4H-silicon carbide, Mg-Cl pair (Mg_Si–Cl_C), 4H polytype, charge 0, spin 1/2, on the hexagonal site of C and the quasi-cubic site of Si, about C1 symmetry, nucleus: Si with 3 C at 1.83 Å, 1 Cl at 2.47 Å and 3 Si at 2.61 to 2.64 Å, with the most spin / r2SCAN on HSE06 geometries (remark: the isotropic part lacks core polarization) / Fermi-contact hyperfine coupling a for silicon-29 -130 MHz / ²⁹Si anisotropic HFCC A_aniso (A∥ = A_iso + 2A_aniso) -46.3 MHz